- cubic Al (Fm-3m, cubic), tensile axis ∥ [100], all other σ_ij = 0: r²SCAN (remark: past the first instability in r2SCAN) separation of the neighboring aluminum atoms pulled apart most under tensile loading to 20% strain 3.070 angstrom, separation of the neighboring aluminum atoms pulled apart most under tensile loading to 22.5% strain 3.107 angstrom, separation of the neighboring aluminum atoms pulled apart most under tensile loading to 25% strain 3.144 angstrom, separation of the neighboring aluminum atoms pulled apart most under tensile loading to 27.5% strain 3.182 angstrom, separation of the neighboring aluminum atoms pulled apart most under tensile loading to 30% strain 3.221 angstrom, separation of the neighboring aluminum atoms pulled apart most under tensile loading to 32.5% strain 3.259 angstrom